{"compound": "Hf6AuSn2", "space_group": "P-62m", "method": "r2SCAN", "minimum hafnium–gold bond distance d_min [angstrom]": 2.73, "minimum hafnium–tin bond distance d_min [angstrom]": 2.95}
{"compound": "Ir2VSi", "space_group": "P4/mmm", "method": "r2SCAN", "formation energy per atom [eV atom⁻¹]": -0.63}
{"compound": "BaZnGa6", "space_group": "P4/mmm", "method": "r2SCAN", "average QTAIM atomic volume of Ba [Å^3]": 25.7, "average QTAIM atomic volume of Zn [Å^3]": 16.3, "average QTAIM atomic volume of Ga [Å^3]": 20.4}
{"compound": "Fr2FeS2", "space_group": "Ibam", "method": "r2SCAN+rVV10", "magnitude of e²qQ/h at the S site [MHz]": 3.66, "highest-frequency S NQR line [MHz]": 1.94}